{"formula": "Cu5AgPt2", "sg": "Cmmm, orthorhombic", "case": "biaxially strained by -1.5% in the (010) plane", "xc": "DFT (PBE)", "remark": "doubtful", "DOS within ~0.2 eV of EF [states/eV per atom]": 0.367}
{"formula": "CaF2-type NiSi2", "case": "-4.5% axial strain in the [001] direction", "xc": "DFT (r2SCAN)", "DOS within ~0.2 eV of EF [states/eV per atom]": 0.263, "average electron speed at the Fermi level [10⁵ m/s]": 6.551}
{"formula": "W3NbC4", "sg": "Imm2, orthorhombic", "case": "biaxially strained by +1.5% in the (100) plane", "xc": "DFT (PBE)", "DOS within ~0.2 eV of EF [states/eV per atom]": 0.392, "energy difference ΔE with respect to the unstrained lattice [meV per atom]": 11.10, "avg. in-plane stress (+ = tension) [GPa]": 10.91}
{"formula": "HfTiN2", "sg": "Pmmn", "xc": "DFT (r2SCAN)", "DOS within ~0.2 eV of EF [states/eV per atom]": 0.316}
{"formula": "WSnPtTe6", "sg": "P3m1, trigonal", "xc": "rev-vdW-DF2", "DOS within ~0.2 eV of EF [states/eV per atom]": 0.620}
{"formula": "Ta2Na2P3Cl3", "sg": "Amm2, orthorhombic", "xc": "DFT (LDA)", "DOS within ~0.2 eV of EF [states/eV per atom]": 0.399}
{"formula": "ZnAg3", "sg": "R-3m, rhombohedral", "xc": "MS2", "DOS within ~0.2 eV of EF [states/eV per atom]": 0.247, "average electron speed at the Fermi level [10⁵ m/s]": 12.09}
{"formula": "PtCo2Fe3", "sg": "P-3m1, trigonal", "case": "+1.12% shear, axes [11-20] and [0001]", "xc": "DFT (PBEsol)", "DOS within ~0.2 eV of EF [states/eV per atom]": 1.051, "spin polarization near EF [%]": -73.22, "largest on-site spin moment [Bohr magnetons]": 2.741, "energy difference ΔE with respect to the unstrained lattice [meV per atom]": 0.111, "shear stress τ [GPa]": 0.286}